First-principles data

orthorhombic sodium yttrium copper sulfide (NaY2CuS4) (Cmcm) | PBEsol | formation energy: -1.68 eV/atom